Calculated properties

boron disulfide (P21/c, No. 14), N substitutional on S (N_S), site multiplicity 4, Wyckoff letter e, coordinates 0.24 0.03 0.27 / r²SCAN+rVV10 with HSE06 band edges / unpaired electrons (charge 0): 1 / unpaired electrons (charge -1): 0.00
Ca2MnO4 (I41/acd), (110) surface, ending in O over Ca4Mn2O6 / r²SCAN+U / moment within spheres of topmost atoms (Mn): 2.45 μB